PET-OMat-S (machine-learned potential) run on HfZrGe₂O₈ (C2, no. 5), substitutional Al impurity at the Ge site (site 1 of 2), substituted fraction x = 1/4 finished: substitution energy = -1.45 eV
DFT (r2SCAN) run on Cd₄Te₃S (Pm-3m, no. 221) (remark: doubtful) finished: density of states within about 0.4 eV of the Fermi level = 0.226 states/eV per atom